When HfPd4Ga3 in R-3m is calculated with PBEsol+SOC, the density of states within about 0.2 eV of the Fermi energy is 0.509 states/eV per atom.
We ran r²SCAN on chromium ditelluride in Pnnm (+1% biaxial strain in the (001) plane) (remark: not the ground state) and found that its density of states within about 0.2 eV of the Fermi energy is 0.555 states/eV per atom, its maximum site-projected spin moment is 3.175 μB, its strain energy per atom is 1.902 meV per atom and its mean in-plane stress (negative in compression) is 1.218 GPa.
We ran PBEsol on pentacopper silicide in C2/m and found that its density of states within about 0.2 eV of the Fermi energy is 0.293 states/eV per atom.
We ran r2SCAN+rVV10 on ordered ReSe1.5Te0.5 in P3m1 and found that its density of states within about 0.2 eV of the Fermi energy is 0.977 states/eV per atom.
We ran r²SCAN on MnFeRhGe in F-43m (-1.6% biaxial strain in the (111) plane) and found that its density of states within about 0.2 eV of the Fermi energy is 0.615 states/eV per atom, its average band velocity magnitude at EF is 2.095 10⁵ m/s, its spin polarisation near the Fermi level is 69.35 %, its maximum site-projected spin moment is 3.323 μB, its local orbital moment on the most magnetic species is 0.026 μB and its strain energy per atom is 8.029 meV per atom.
We ran r2SCAN+SOC on Sr2Ir4InGe3 in P-4m2 (on the lattice of Ca2Ir4InGe3) and found that its density of states within about 0.2 eV of the Fermi energy is 0.438 states/eV per atom.
When AuSn4InSb4 in P2 (at 1.5 GPa) is calculated with HSE06, the density of states within about 0.2 eV of the Fermi energy is 0.420 states/eV per atom.
When PtNb2Se6 in C2/m (at 2 GPa) is calculated with optPBE-vdW, the density of states within about 0.2 eV of the Fermi energy is 0.203 states/eV per atom.
When FeMnPt4Ni4 in P4mm is calculated with r²SCAN (remark: not the ground state), the density of states within about 0.2 eV of the Fermi energy is 0.770 states/eV per atom, the spin polarisation near the Fermi level is -55.83 % and the maximum site-projected spin moment is 4.068 μB.
When U2Zr in P6/mmm is calculated with vdW-DF-cx, the density of states within about 0.2 eV of the Fermi energy is 1.973 states/eV per atom and the average band velocity magnitude at EF is 2.010 10⁵ m/s.
We ran HISS+SOC on Pd6AuCu in P4/mmm (remark: doubtful) and found that its density of states within about 0.2 eV of the Fermi energy is 0.676 states/eV per atom.
When TaW3C2N2 in Cm (+1.6% uniaxial strain along [001]) is calculated with optB88-vdW, the density of states within about 0.2 eV of the Fermi energy is 0.234 states/eV per atom.
We ran PBEsol on Rh8Cu in I4/mmm and found that its density of states within about 0.2 eV of the Fermi energy is 1.652 states/eV per atom.
When PtCo3Al4 in P4/mmm is calculated with MVS, the density of states within about 0.2 eV of the Fermi energy is 0.330 states/eV per atom.
When Eu2MgZnAl6 in C222 (+1.5% biaxial strain in the (100) plane) is calculated with PBEsol (remark: doubtful), the density of states within about 0.2 eV of the Fermi energy is 0.853 states/eV per atom.
We ran r²SCAN on Ni7Mg in Fm-3m and found that its density of states within about 0.2 eV of the Fermi energy is 0.969 states/eV per atom, its spin polarisation near the Fermi level is -66.66 % and its maximum site-projected spin moment is 0.754 μB.